## Mn-doped Si<sub>3</sub>Ge (P-4m2, 6.25% of Ge sites substituted, 7.5×10²⁰ cm⁻³), non-SOC calculation, ordered alloy host at its undoped r2SCAN lattice constants, periodic neutral impurity array
r2SCAN meta-GGA results
remark: not checked against measurements; the valence band edge is ill-defined
Mn d-band center (minority spin, in the conduction band) relative to the valence band maximum: 1.41 eV
bottom of the minority-spin manganese d level in the conduction band above the valence band edge: 0.61 eV
maximum energy of the minority-spin Mn d level within the conduction band above the VBM: 2.44 eV
occupancy f of the Mn-d level in the CB (minority spin): 0.0 %
Mn character of the minority-spin Mn d resonance in the conduction band: 47 %

## R3m InGaZnO<sub>4</sub> with 11.1% of the In atoms replaced by Mn (1.4×10²¹ cm⁻³), host crystal with unmixed Ga and Zn layers at its undoped r2SCAN lattice constants, regularly spaced neutral dopants, without spin-orbit effects
LAK on r2SCAN geometries results
remark: not checked against measurements
Mn d-band center (minority spin, in the conduction band) relative to the valence band maximum: 4.34 eV
bottom of the minority-spin manganese d level in the conduction band above the valence band edge: 3.72 eV
maximum energy of the minority-spin Mn d level within the conduction band above the VBM: 5.60 eV
occupancy f of the Mn-d level in the CB (minority spin): 0.0 %
Mn character of the minority-spin Mn d resonance in the conduction band: 71 %